[HSE] BiAuCu2Se4 in I-42m, no. 121 (remark: doubtful: the cell and its end members may not have kept one structure): Cu3BiSe4–Au3BiSe4 mixing energy (I-42m endmembers as reference) = 4.728 meV per atom